First-principles data

Lu3As2Se (Immm, No. 71) was studied in r2SCAN meta-GGA, where its bulk modulus equals 88 GPa. Within r2SCAN meta-GGA, Ru2InP (Pmmn) is found to have a bulk modulus of 170 GPa. Within r²SCAN+rVV10, La8Mg2P3S6 (P2/m) is found to have a bulk modulus of 83 GPa. MnPb2O4 (P-42_1c, No. 114) was studied in r²SCAN+U, where its bulk modulus equals 60 GPa. Ni4Be4P (R3m) was studied in DFT (PBEsol), where its bulk modulus equals 182 GPa. Within r2SCAN meta-GGA, NaMgP (P63mc) is found to have a bulk modulus of 48 GPa. MnReGd2B4 (P2_1/m, No. 11) was studied in r2SCAN meta-GGA, where its bulk modulus equals 149 GPa. PH7ClF3 (P1, No. 1) was studied in r²SCAN+rVV10, where its bulk modulus equals 15 GPa. TaHgLiS4 (I-4, No. 82) was studied in r²SCAN+rVV10, where its bulk modulus equals 26 GPa. Within r²SCAN+rVV10, AgAl3Sb2Te2 (Pmc21) is found to have a bulk modulus of 53 GPa. CuPdTe2I (Pnma) was studied in r2SCAN meta-GGA, where its bulk modulus equals 57 GPa. Zr3Tl4Se8 (R-3m, No. 166) was studied in r²SCAN+rVV10, where its bulk modulus equals 46 GPa. Be4SeO7 (P6_3mc, No. 186) was studied in r2SCAN meta-GGA, where its bulk modulus equals 204 GPa. Within r2SCAN meta-GGA, Ru2ZrSn (Fm-3m) is found to have a bulk modulus of 209 GPa. InGeTe2 (R-3m) was studied in r²SCAN+rVV10, where its bulk modulus equals 53 GPa. Within r2SCAN meta-GGA, CdYLa6 (P-62c, No. 190) is found to have a bulk modulus of 30 GPa. U3Ba2O11 (Cm, No. 8) was studied in r²SCAN+U, where its bulk modulus equals 75 GPa. Pb13Ga2Y5 (P4/mmm, No. 123) was studied in r2SCAN meta-GGA, where its bulk modulus equals 55 GPa. Within r²SCAN+rVV10, hafnium oxysulfide (HfOS) (I4/m, No. 87) is found to have a bulk modulus of 96 GPa. Within r2SCAN meta-GGA, Si3N4 (P63/m) is found to have a bulk modulus of 183 GPa. Experimentally, Si3N4 (cubic spinel, Fd-3m) has a bulk modulus of 300 GPa (isentropic, Birch-Murnaghan fit to shock data, zero-pressure density assumed, shock Hugoniot measurement). Within r2SCAN meta-GGA, Al2CaS3 (C2/m, No. 12) is found to have a bulk modulus of 45 GPa. orthorhombic beryllium silicon nitride was studied in r²SCAN+rVV10, where its bulk modulus equals 238 GPa. Within r²SCAN+U, inverse trirutile MoCr2O6 is found to have a bulk modulus of 226 GPa. Mg2InB2 (P63/mmc) was studied in r2SCAN meta-GGA, where its bulk modulus equals 90 GPa. Within DFT (PBEsol), Sc7O8 (Fm-3m, No. 225) is found to have a bulk modulus of 172 GPa. K2HfTe2Cl (P63/mmc) was studied in r²SCAN+rVV10, where its bulk modulus equals 37 GPa. Within r2SCAN meta-GGA, KZnN (P63/mmc) is found to have a bulk modulus of 68 GPa. Within r2SCAN meta-GGA, SnMgCa (F-43m, No. 216) is found to have a bulk modulus of 38 GPa. TiB2O5 (P2_1/c, No. 14) was studied in r2SCAN meta-GGA, where its bulk modulus equals 204 GPa. BeRbP (Pnma, No. 62) was studied in r²SCAN+rVV10, where its bulk modulus equals 31 GPa. Within r2SCAN meta-GGA, ZnPd3Se4 (P-43n) is found to have a bulk modulus of 100 GPa. Within r²SCAN+rVV10, Ga4Te5 (R32) is found to have a bulk modulus of 25 GPa.